With r²SCAN, we obtain for Ho2Ge2O7 (space group P41212) a strongest infrared line wavenumber of 680 cm-1, an integrated molar absorption coefficient of the strongest IR band of 1664 km/mol, a sum of IR intensities of 7554 km/mol and a maximum polar-mode LO frequency ω_LO of 901 cm-1. Calculations on monoclinic Cu2WO5 (space group No. 12) with r²SCAN and HSE06 yield a strongest infrared line wavenumber of 885 cm-1, an integrated molar absorption coefficient of the strongest IR band of 1217 km/mol, a sum of IR intensities of 4762 km/mol and a maximum polar-mode LO frequency ω_LO of 1013 cm-1.